DFT results

| Compound | Symmetry | Case | Functional | Remark | Result |
|---|---|---|---|---|---|
| Au3Ag3In2 | P2 | V_Ag[0] defect (site 1 of 3), 32 atoms/cell | r2SCAN+D3(BJ) | - | DOS within ~0.4 eV of EF 0.278 states/eV per atom |
| TiMoN2 | P-6m2 | C_N defect, 25% C-doped, under +0.8% (0001) epitaxial strain | DFT-LDA | - | DOS within ~0.4 eV of EF 0.458 states/eV per atom |
| CoNi3Si8 | Pm-3m | Bi_Si defect, substitution level 1/16 | DFT (PBE) | - | DOS within ~0.4 eV of EF 0.288 states/eV per atom |
| fcc La | - | V_La[0] defect, 36 atoms/cell | DFT-LDA | - | DOS within ~0.4 eV of EF 1.529 states/eV per atom |
| Ba2FeNbO6 | P4/mmm | - | DFT (PBEsol) | not the ground state | DOS within ~0.4 eV of EF 0.224 states/eV per atom; spin polarization around the Fermi energy -37.27 %; highest spin magnetic moment among all atomic sites 3.123 μ_B |
| CsCl-type LaHg | Pm-3m | - | revPBE | doubtful | DOS within ~0.4 eV of EF 1.103 states/eV per atom |
| NbMoS2Se2 | P3m1 | neutral S-on-Mo antisite, 24-atom cell | r2SCAN+D3(BJ) | doubtful | DOS within ~0.4 eV of EF 0.534 states/eV per atom |
| LiPtAl2 | Fm-3m | neutral Al-on-Pt antisite, 32-atom cell | DFT-LDA | - | DOS within ~0.4 eV of EF 0.200 states/eV per atom |
| WRuO4 | Cmmm | P_O defect (next to 2 Ru and 1 W), 25% P-doped | DFT (PBEsol) | - | DOS within ~0.4 eV of EF 0.453 states/eV per atom |
| ordered Hf0.5Zr0.5N | P4/nmm | - | rSCAN | - | DOS within ~0.4 eV of EF 0.295 states/eV per atom |
| Sr2RuNbO6 | I4/m | Nb_Sr[0] defect, 30 atoms/cell | DFT (PBEsol) | - | DOS within ~0.4 eV of EF 0.223 states/eV per atom; spin polarization around the Fermi energy 7.00 %; net magnetic moment of the simulation cell (spin only) 0.185 μ_B; highest spin magnetic moment among all atomic sites 0.150 μ_B |
| Na6HgSb | P-6m2 | - | DFT (PBEsol) | - | DOS within ~0.4 eV of EF 0.372 states/eV per atom |
| Ir4Pt2NiPdSi8 | Cm | - | DFT (PBE) | - | DOS within ~0.4 eV of EF 0.214 states/eV per atom |
| VTaO4 | F222 | - | r2SCAN meta-GGA | - | DOS within ~0.4 eV of EF 0.266 states/eV per atom; spin polarization around the Fermi energy 95.42 %; highest spin magnetic moment among all atomic sites 1.878 μ_B |
| TaWSi2C4 | P3m1 | - | r2SCAN+rVV10 | - | DOS within ~0.4 eV of EF 0.338 states/eV per atom |
| Mo3ReS7Te | P3m1 | - | r2SCAN+rVV10 | - | DOS within ~0.4 eV of EF 0.174 states/eV per atom |
| Mg3Cu2As2Te | P4/mmm | - | DFT (PBEsol) | - | DOS within ~0.4 eV of EF 0.322 states/eV per atom |
| Sr2AsH | P4/mmm | - | DFT (PBE) | - | DOS within ~0.4 eV of EF 0.058 states/eV per atom |
| NaPt3B | P6/mmm | - | DFT (PBE) | - | DOS within ~0.4 eV of EF 0.295 states/eV per atom |
| Pd2PtNi3Ge2Si | Pm | - | RPBE | - | DOS within ~0.4 eV of EF 0.312 states/eV per atom; mixing energy relative to Pt3Ni3Ge2Si and Pd3Ni3Ge2Si in the Pm structure -12.04 meV per atom |
| NbWHfTiO8 | Pm | - | r2SCAN meta-GGA | - | DOS within ~0.4 eV of EF 0.409 states/eV per atom; mixing energy relative to NbWTi2O8 and NbWHf2O8 in the Pm structure 6.751 meV per atom |
| Ti2Ga2SnGe | P4mm | - | DFT (PBEsol) | - | DOS within ~0.4 eV of EF 0.576 states/eV per atom |
| NbSiC2 | P63mc | H_i[0] defect, 32 atoms/cell | DFT (PBEsol) | doubtful: the average over energy may be far from the value at the Fermi level itself, and can even change the other way | DOS within ~0.4 eV of EF 0.385 states/eV per atom |
| Hf3TiC4 | Pmmm | - | DFT (PBEsol) | - | DOS within ~0.4 eV of EF 0.149 states/eV per atom |